Calculated properties

Formula & System & Theory & Remark & Result \\
\hline
free pair of neutral hydrogen and lead atoms & lowest electronic state found, relative to the separate atoms & scalar-relativistic LDA & not checked against measurements & energy relative to the separated atoms at R = 0.3 Å 557.3 eV; energy relative to the separated atoms at R = 0.35 Å 386.6 eV; energy relative to the separated atoms at R = 0.4 Å 274.9 eV \\
free pair of neutral germanium and yttrium atoms & lowest electronic state found, relative to the separate atoms & scalar-relativistic LDA & not checked against measurements & energy relative to the separated atoms at R = 2.2 Å -2.297 eV \\
free pair of neutral calcium and lanthanum atoms & lowest electronic state found, relative to the separate atoms & scalar-relativistic Hartree-Fock & not checked against measurements & energy relative to the separated atoms at R = 2 Å 7.425 eV; energy relative to the separated atoms at R = 2.2 Å 4.108 eV; energy relative to the separated atoms at R = 2.4 Å 2.370 eV; energy relative to the separated atoms at R = 2.6 Å 1.398 eV; energy relative to the separated atoms at R = 2.8 Å 0.749 eV \\
free pair of neutral copper and molybdenum atoms & lowest electronic state found, relative to the separate atoms & scalar-relativistic PBE0 & not checked against measurements & energy relative to the separated atoms at R = 1.3 Å 29.85 eV; energy relative to the separated atoms at R = 1.4 Å 19.00 eV; energy relative to the separated atoms at R = 1.5 Å 11.90 eV; energy relative to the separated atoms at R = 1.6 Å 7.244 eV; energy relative to the separated atoms at R = 1.8 Å 2.130 eV; energy relative to the separated atoms at R = 2 Å -0.119 eV \\
free pair of neutral neon and barium atoms & lowest electronic state found, relative to the separate atoms & scalar-relativistic Hartree-Fock & not checked against measurements & energy relative to the separated atoms at R = 0.2 Å 9831.0 eV; energy relative to the separated atoms at R = 0.25 Å 6059.0 eV; energy relative to the separated atoms at R = 0.3 Å 4028.2 eV; energy relative to the separated atoms at R = 0.4 Å 1991.7 eV; energy relative to the separated atoms at R = 0.45 Å 1439.8 eV; energy relative to the separated atoms at R = 0.5 Å 1067.4 eV \\
free pair of neutral niobium and xenon atoms & lowest electronic state found, relative to the separate atoms & scalar-relativistic r2SCAN & not checked against measurements & energy relative to the separated atoms at R = 1.4 Å 62.47 eV; energy relative to the separated atoms at R = 1.5 Å 43.11 eV; energy relative to the separated atoms at R = 1.6 Å 29.72 eV; energy relative to the separated atoms at R = 1.8 Å 13.98 eV; energy relative to the separated atoms at R = 2 Å 6.312 eV; energy relative to the separated atoms at R = 2.2 Å 2.631 eV \\
free pair of neutral magnesium and krypton atoms & lowest electronic state found, relative to the separate atoms & scalar-relativistic CCSD(T) & not checked against measurements & energy relative to the separated atoms at R = 1.1 Å 62.47 eV; energy relative to the separated atoms at R = 1.2 Å 44.66 eV; energy relative to the separated atoms at R = 1.3 Å 31.77 eV; energy relative to the separated atoms at R = 1.4 Å 22.47 eV; energy relative to the separated atoms at R = 1.5 Å 15.87 eV; energy relative to the separated atoms at R = 1.6 Å 11.23 eV \\
free pair of neutral selenium and platinum atoms & lowest electronic state found, relative to the separate atoms & scalar-relativistic LDA & not checked against measurements; lacks spin-orbit coupling, which matters here & energy relative to the separated atoms at R = 1.1 Å 126.8 eV; energy relative to the separated atoms at R = 1.2 Å 76.60 eV; energy relative to the separated atoms at R = 1.3 Å 45.40 eV; energy relative to the separated atoms at R = 1.4 Å 25.75 eV; energy relative to the separated atoms at R = 1.5 Å 13.30 eV; energy relative to the separated atoms at R = 1.6 Å 5.417 eV \\
free pair of neutral zirconium and gold atoms & lowest electronic state found, relative to the separate atoms & scalar-relativistic PBE0 & not checked against measurements & energy relative to the separated atoms at R = 1.4 Å 40.08 eV; energy relative to the separated atoms at R = 1.5 Å 25.18 eV; energy relative to the separated atoms at R = 1.6 Å 15.53 eV; energy relative to the separated atoms at R = 1.8 Å 4.989 eV; energy relative to the separated atoms at R = 2 Å 0.253 eV; energy relative to the separated atoms at R = 2.2 Å -1.854 eV \\
free pair of neutral argon and lanthanum atoms & lowest electronic state found, relative to the separate atoms & scalar-relativistic CCSD(T) & not checked against measurements & energy relative to the separated atoms at R = 1.5 Å 31.09 eV; energy relative to the separated atoms at R = 1.6 Å 22.30 eV; energy relative to the separated atoms at R = 1.8 Å 11.46 eV; energy relative to the separated atoms at R = 2 Å 5.816 eV; energy relative to the separated atoms at R = 2.4 Å 1.469 eV; energy relative to the separated atoms at R = 2.6 Å 0.721 eV \\
free pair of neutral boron and magnesium atoms & lowest electronic state found, relative to the separate atoms & scalar-relativistic r2SCAN & not checked against measurements & energy relative to the separated atoms at R = 2.2 Å -0.828 eV \\
free pair of neutral cobalt and xenon atoms & lowest electronic state found, relative to the separate atoms & scalar-relativistic Hartree-Fock & not checked against measurements & energy relative to the separated atoms at R = 1.3 Å 49.25 eV; energy relative to the separated atoms at R = 1.4 Å 34.18 eV; energy relative to the separated atoms at R = 1.5 Å 24.41 eV; energy relative to the separated atoms at R = 1.6 Å 17.71 eV; energy relative to the separated atoms at R = 1.8 Å 9.482 eV; energy relative to the separated atoms at R = 2 Å 5.665 eV \\